Calculated properties

[LDA] Zn2HgPI3 (Pm): direction-averaged hole mass mh (harmonic mean) = 0.554 mₑ
[LDA] CaGe2Te3 (Immm): direction-averaged hole mass mh (harmonic mean) = 0.097 mₑ
[MVS] BaPbTi3O8 (Cm): direction-averaged hole mass mh (harmonic mean) = 1.379 mₑ
[vdW-DF-cx] ScAgO2 (P6_3/mmc), biaxially strained by -0.5% in the (0001) plane: direction-averaged hole mass mh (harmonic mean) = 1.545 mₑ, energy difference ΔE with respect to the unstrained lattice = 0.471 meV atom⁻¹, average in-plane normal stress (+ tensile, − compressive) = -1.114 GPa
[rVV10] YVS4 (P-1): direction-averaged hole mass mh (harmonic mean) = 1.452 mₑ, Hill shear modulus = 10.99 GPa, Hill Young's modulus EH = 28.41 GPa, ν_VRH = 0.293
[r2SCAN+D3(BJ)-ATM] Cs5CuSb2 (R-3m): direction-averaged hole mass mh (harmonic mean) = 0.907 mₑ
[OFR2] Mg3Hg3Se2S4 (Cm): direction-averaged hole mass mh (harmonic mean) = 0.377 mₑ
[r2SCAN] K2PdH6 (Fm-3m) (remark: doubtful): direction-averaged hole mass mh (harmonic mean) = 2.701 mₑ
[PBEsol] Cd2Mg2HgZnS6 (Cm): direction-averaged hole mass mh (harmonic mean) = 0.488 mₑ, Hill shear modulus = 18.87 GPa, Hill Young's modulus EH = 51.37 GPa, maximum zone-centre phonon frequency ω_max of the modelled cell = 369.7 1/cm, ΔH_mix relative to Cd2Hg3ZnS6 (Cm) and Cd2Mg3ZnS6 (Cm) = -1.393 meV atom⁻¹, ν_VRH = 0.361
[r2SCAN+rVV10+SOC] Rb2KInBr4 (P2/m) (remark: doubtful): direction-averaged hole mass mh (harmonic mean) = 1.849 mₑ
[MGGAC] NaCuC2 (P4/mmm): direction-averaged hole mass mh (harmonic mean) = 1.647 mₑ
[rSCAN] BeCd2STe2 (I-4m2): direction-averaged hole mass mh (harmonic mean) = 0.293 mₑ
[SOGGA] CdMg2STe2 (C222): direction-averaged hole mass mh (harmonic mean) = 0.463 mₑ
[MS-PBEl] Li2CaOTe (P4/mmm): direction-averaged hole mass mh (harmonic mean) = 0.629 mₑ
[rev-vdW-DF2] Li2Ag2TiS4 (I-42m): direction-averaged hole mass mh (harmonic mean) = 0.791 mₑ
[PBEsol] ScGa5N6 (P-4m2): direction-averaged hole mass mh (harmonic mean) = 0.668 mₑ, Hill shear modulus = 77.74 GPa, Hill Young's modulus EH = 203.8 GPa, elastic constant C11 = 335.0 GPa, elastic constant C12 = 60.00 GPa
[r2SCAN] Ga2AlBAs4 (P-42m): direction-averaged hole mass mh (harmonic mean) = 0.189 mₑ, Hill shear modulus = 56.76 GPa, Hill Young's modulus EH = 139.2 GPa, elastic constant C11 = 144.4 GPa, elastic constant C12 = 56.64 GPa
[rVV10] VGe2I6 (C2/m): direction-averaged hole mass mh (harmonic mean) = 1.184 mₑ, Hill shear modulus = 10.56 GPa, Hill Young's modulus EH = 27.04 GPa, highest spin magnetic moment among all atomic sites = 2.734 μB, ν_VRH = 0.281
[r2SCAN] GeZr2C3 (P3m1): direction-averaged hole mass mh (harmonic mean) = 1.170 mₑ
[r2SCAN] Sr3InPO3 (P6_3/mmc) (remark: doubtful): direction-averaged hole mass mh (harmonic mean) = 1.034 mₑ
[PBEsol] CaMgSn2O6 (Imm2) (remark: doubtful): direction-averaged hole mass mh (harmonic mean) = 1.783 mₑ
[v2-sregTM] NbIrPb (F-43m) (remark: doubtful): direction-averaged hole mass mh (harmonic mean) = 0.721 mₑ
[optB88-vdW] YHCl2 (P6_3/mmc): direction-averaged hole mass mh (harmonic mean) = 1.436 mₑ, Hill shear modulus = 20.06 GPa, Hill Young's modulus EH = 50.00 GPa, elastic constant C11 = 112.7 GPa, elastic constant C12 = 28.47 GPa
[GFN1-xTB (tight binding)] B3N2As (R32) (remark: doubtful: it relaxed to a cell whose proportions differ from the given one's by over 8%): direction-averaged hole mass mh (harmonic mean) = 2.570 mₑ, Hill shear modulus = 40.52 GPa, Hill Young's modulus EH = 102.9 GPa, elastic constant C11 = 349.0 GPa, elastic constant C12 = 69.90 GPa